DFT results

r²SCAN+rVV10 run on lone germanium adatom on monolayer MoS₂ (remark: functionals disagree on its spin) finished: d_min(adatom–S) at the saddle point of the lowest-energy hopping path = 2.45 Å, Δz from the clean surface's topmost atom, at the saddle point of the hop with the lowest activation energy = 1.95 Å, Bader charge in the transition state (TS) of the easiest hop = 0.52 e, magnitude of the Hirshfeld atomic spin population N↑ − N↓ of the adatom at the easiest hop's saddle point = 0.87 μB